Calculated properties

r²SCAN+rVV10 gives Tl3BiCl6 (space group P42/m) a formation energy from the elements of -1.25 eV/atom.
r²SCAN+rVV10 gives Dy3Ag6Sn5 (space group Immm) a formation energy from the elements of -0.41 eV/atom.
r2SCAN meta-GGA predicts that Mg3Sn2O7 (space group Cmc21, orthorhombic) has a formation energy from the elements of -2.36 eV/atom.
r2SCAN meta-GGA predicts that LiAg3In (space group R-3m, rhombohedral) has a formation energy from the elements of -0.13 eV/atom.
r2SCAN meta-GGA predicts that Gd2Ni7 (space group R-3m) has a formation energy from the elements of -0.31 eV/atom.
r2SCAN meta-GGA predicts that Zr2Co12Si7 (space group P-6, hexagonal) has a formation energy from the elements of -0.49 eV/atom.
r2SCAN meta-GGA predicts that TaRh (space group P4/mmm) has a formation energy from the elements of -0.50 eV/atom.
HSE06 hybrid DFT gives La15YGa16O48 (space group R32) a formation energy from the elements of -2.79 eV/atom.
r²SCAN+rVV10 predicts that InHf4S8 (space group R-3m) has a formation energy from the elements of -1.64 eV/atom.
r2SCAN meta-GGA predicts that BaZn2O3 (space group Pna21, orthorhombic) has a formation energy from the elements of -2.05 eV/atom.
r2SCAN meta-GGA gives Y3P2Te (space group P-3m1, trigonal) a formation energy from the elements of -1.85 eV/atom.
r²SCAN+rVV10 predicts that Sr2Au2Hg (space group P4/mbm, tetragonal) has a formation energy from the elements of -0.70 eV/atom.